DFT results

With r2SCAN+D3(BJ), we obtain for a neutral Ta-on-V antisite in V2TaNbO8 in Immm (36-atom cell, from the pure elements) (remark: doubtful: the run may have ended in a false, metastable or unconverged electronic or spin state) an E_f of -1.17 eV.